Compound; Space group; System; Theory; Remark; Result; observed
V₃Hg; #223; -; PBEsol; -; "volumetric mass density 10.12 g/cm³; mean nearest-neighbour distance 2.511 Å; unit cell dimension a 4.877 Å; average distance from the V site to its 14 nearest neighbors 2.834 Å"; a = 4.94 Å (A15)
Ru₃Sn₂Si; #65; -; LDA; -; calculated bandgap energy 0.00 eV; -
nickel monosilicide (NiSi); #74; same cell size and shape as NiAl; HISS; -; calculated bandgap energy 0.00 eV; unstrained NiSi (Pnma): band gap = 0 eV (metallic, no gap)
RbAgH₂Br₄; #23; -; PBEsol+D3; doubtful; harmonic mean of the directional hole effective masses 1.529 m_e; -
Fe3Sn2Pb; P-6m2; -; r2SCAN; -; calculated bandgap energy 0.00 eV; -
KRbHgTe; F-43m; -; PBEsol; -; bulk elastic modulus 16 GPa; -
BeCdHg2Te4; P-42m; -; PBEsol; -; heat of formation -0.23 eV/atom; -
Rb2MnSnS4; I-42m; -; LDA; -; largest local spin magnetic moment μ_spin 4.658 μ_B; -
MgTiRuIr; #216; -2% biaxial strain parallel to (111); PBEsol; without LO-TO splitting; ω_max(Γ) 370 cm^-1; -
Al₄NP₃; #38; -; r2SCAN; -; "volumetric mass density 2.535 g/cm³; mean nearest-neighbour distance 2.146 Å; unit cell dimension a 3.673 Å; lattice constant b 7.386 Å; unit-cell parameter c 10.38 Å; average distance from the Al site to its first coordination shell 2.212 Å"; -
Zn2GeSiSbAs3; P1; -; r2SCAN; -; calculated bandgap energy 0.63 eV; -
ordered AuIn₀.₅Ga₀.₅Se₀.₅Te₁.₅; #1; 6 GPa; r2SCAN; without LO-TO splitting; ω_max(Γ) 257 cm^-1; -
K₂SeCl₄; #139; -; WC; -; calculated E_g^dir 2.204 eV; -
NbVPt₂; #123; -; HSE06; -; "density of states within about 0.2 eV of the Fermi energy 0.356 states/eV per atom; mean Fermi velocity ⟨v_F⟩ 7.239 10⁵ m/s; shear modulus (VRH average) 142.2 GPa; isotropic Young's modulus in the Voigt–Reuss–Hill (VRH) scheme 361.7 GPa; single-crystal elastic constant C11 382.0 GPa; single-crystal elastic constant C12 255.6 GPa"; -
WMoIrPt; #47; -; LDA; -; lowest zone-centre optic mode frequency (negative when imaginary) 94.66 cm^-1; -
Hf₃VP₄; #156; -; PBEsol+DMFT; -; "largest long-lived d-shell local moment in the paramagnetic state 1.132 μ_B; maximum short-time (τ = 0) d-shell moment 2.151 μ_B; effective mass enhancement 1.913"; -
YP5; P21/m; +1.6% uniaxial strain along [010], other dimensions held; HSE06; -; "mean nearest-neighbour distance 2.300 Å; shortest Y–neighbor distance in the first coordination shell 2.947 Å; longest Y–neighbour distance in the first coordination sphere 3.042 Å"; -
Sc₆As₃TeSe₂; #12; -; r2SCAN; -; "density of states within about 0.4 eV of the Fermi energy 0.437 states/eV per atom; ω_max(Γ) of the simulation cell 274.9 cm^-1; ΔE_mix vs. R3̄m Sc₂AsSe and R3̄m Sc₂AsTe 13.20 meV per atom"; -
ordered Cd₂Sn₀.₅Si₀.₅O₄; #82; -; r2SCAN; -; "volumetric mass density 5.854 g/cm³; mean nearest-neighbour distance 1.911 Å; unit cell dimension a 7.662 Å; unit-cell parameter c 7.001 Å; average distance from the Cd site to its 4 nearest neighbors 2.206 Å"; -
Pd3Se2; R32; -; PBEsol; -; cell volume per atom 18.3 Å³ per atom; -
NiPd3Si8; Pm-3m; -; SevenNet-0 (machine-learned potential); -; cell volume per atom 15.9 Å³ per atom; -
Hf₃NbRu₂Zn₂; #107; -; r2SCAN; -; cell volume per atom 16.9 Å³ per atom; -
ZnHfO₃; #148; -; HSE06; -; calculated bandgap energy 5.75 eV; -
ordered Al₀.₈Ga₀.₂N; #166; -; PBEsol; without LO-TO splitting; ω_max(Γ) 829 cm^-1; -